PET-OMat-S (machine-learned potential) gives Ga2AuFe in No. 51 a ΔEf of -0.08 eV/atom.
MACE-MPA-0 (machine-learned potential) gives GaAlTiCd in No. 47 ((3+3) SL) a Hill shear modulus of 56.13 GPa, a Hill Young's modulus EH of 141.7 GPa, a Hill-averaged Poisson ratio of 0.262, a vL (polycrystal) of 5.247 km/s, an aggregate shear-wave velocity VS of 2.978 km/s and a Debye temperature (elastic) of 384.4 K.
PET-OMAD-S (machine-learned potential) gives SnPtSrSiGe in No. 99 ((1+1) SL) a volume per atom of 21.2 Å³/atom.
rSCAN gives RuSc2 in No. 123 (remark: doubtful: it includes the strain energy of another functional's geometry) a ΔEf of -0.44 eV/atom.